First-principles data

Crystal  Symmetry  System  Theory  Remark  Formation energy E_f [eV]
SnCs2BrI5  I4mm  neutral Cs vacancy (V(Cs)), 36-atom simulation cell, with respect to the elemental phases  r2SCAN+rVV10  doubtful: it includes the strain energy of another functional's geometry  4.98
pyrite-type PtBi2  Pa-3  neutral Bi vacancy, 24-atom cell, Bi-rich  GGA-PBEsol  -  2.20
Li4NF  I41/a  neutral F vacancy (V(F)), 24-atom simulation cell, with respect to the elemental phases  GGA-PBEsol  -  6.20
Hf2SSeTe2  P3m1  neutral H interstitial (H(i)), 24-atom simulation cell, with respect to the elemental phases  PBE+D3(BJ)  -  0.77
indium aluminum nitride (In5AlN6)  P3m1  neutral Al on the In site (Al(In)) (site 2 of 5), 36-atom simulation cell, with respect to the elemental phases  r²SCAN  -  -2.90
Cr2VSeSTe4  -  neutral vanadium on the Cr site (6-fold site) in a sheet, 27-atom simulation cell, with respect to the elemental phases  MACE-MPA-0 (machine-learned potential)  not the ground state  -0.59
barium strontium hafnium oxide (BaSrHf2O6)  Cmmm  neutral Sr self-interstitial (Sr(i)), 30-atom simulation cell, with respect to the elemental phases  BLYP  doubtful: it includes the strain energy of another functional's geometry  7.55
sodium iron cobalt fluoride (Na2FeCoF6)  C2/m  neutral F vacancy (V(F)) (next to 1 Co, 1 Fe and 2 Na), 30-atom simulation cell, with respect to the elemental phases  LDA  -  5.18
Pt3TaSSe7  P3m1  neutral Pt vacancy (V(Pt)) (site 3 of 3), 36-atom simulation cell, with respect to the elemental phases  r2SCAN+rVV10  doubtful: it includes the strain energy of another functional's geometry  3.42
tetragonal CsAuCl3 perovskite  I4/mmm  neutral Au vacancy (2-fold site), 30-atom cell, from the pure elements  GGA-PBEsol  -  1.00
rock-salt indium nitride  -  neutral N vacancy (V(N)), in the indium-rich limit, using a cell of 32 atoms  MACE-MPA-0 (machine-learned potential)  -  1.42
fluorite-type LuH2  Fm-3m  neutral C interstitial, 24-atom cell, Lu-rich  r2SCAN+rVV10  doubtful: it includes the strain energy of another functional's geometry  1.34
GeSi3  R3m  neutral F interstitial (F(i)), in the germanium-rich limit, using a cell of 28 atoms  SevenNet-0 (machine-learned potential)  -  -1.88
MgCdTe2  R3m  neutral Te vacancy (next to 3 Cd and 1 Mg), 28-atom cell, from the pure elements  GGA-PBE  -  2.55
BaPbO3 (barium metaplumbate)  Imma  neutral O vacancy (V(O)) (5-fold site), 30-atom simulation cell, with respect to the elemental phases  PBE+D3(BJ)  doubtful: it includes the strain energy of another functional's geometry  2.03
Al3In3P2Sb4  P3m1  neutral P vacancy (V(P)) (site 2 of 2), 36-atom simulation cell, with respect to the elemental phases  PET-OMAD-S (machine-learned potential)  -  2.41